Compound; Space group; Method; Result
D03 BeFe3; Fm-3m, no. 225; r²SCAN; ΔE_f 0.01 eV atom⁻¹
LaB2N3; P-62m; the RPA on formation and cohesion (on PBEsol's orbitals); E_f (RPA) -1.32 eV atom⁻¹
tetragonal GaTiZr; I4/mmm, no. 139; r²SCAN; calculated VBM–CBM gap 0.00 eV
orthorhombic Ni2CaCl6; Fddd, no. 70; r²SCAN+U; calculated E_g^dir 3.33 eV